Calculated properties

VMnRb₂F₆ [Fm3̄m] by r2SCAN+U → magnetic polarization J 0.16 T